{"compound": "L12 AgPt3", "space_group": "Pm-3m", "method": "DFT-PBE", "K_0 [GPa]": 203}
{"compound": "Sr2CaF6", "space_group": "P-3m1", "method": "DFT (LDA)", "K_0 [GPa]": 91}
{"compound": "Al3GaSb3Bi", "space_group": "Pmm2", "method": "DFT-PBEsol", "K_0 [GPa]": 51}
{"compound": "ordered GaP0.8Sb0.2", "space_group": "I-4m2", "method": "DFT-PBEsol", "K_0 [GPa]": 76}
{"compound": "CdHgSTe", "space_group": "Pmm2", "method": "PW91", "K_0 [GPa]": 41}
{"compound": "TiWSi4", "space_group": "F222", "method": "MACE-MPA-0 (machine-learned potential)", "K_0 [GPa]": 215}
{"compound": "Li4Fe4PAs3", "space_group": "Amm2", "method": "SevenNet-l3i5 (machine-learned potential)", "K_0 [GPa]": 65}
{"compound": "ordered MgSi0.5Ge0.5O3", "space_group": "Cm", "method": "MACE-MPA-0 (machine-learned potential)", "K_0 [GPa]": 119}
{"compound": "ordered Mg0.5Zn0.5Se", "space_group": "R3m", "method": "PET-OMAD-S (machine-learned potential)", "K_0 [GPa]": 53}
{"compound": "ordered In0.75Ga0.25P0.25Sb0.25As0.5", "space_group": "Pm", "method": "PET-OMAD-S (machine-learned potential)", "K_0 [GPa]": 54}
{"compound": "SiTeS", "space_group": "I212121", "method": "PW91", "K_0 [GPa]": 19}
{"compound": "ordered Ga0.5Al0.5As0.5Sb0.5", "space_group": "Pmm2", "method": "DFT-PBEsol", "K_0 [GPa]": 60}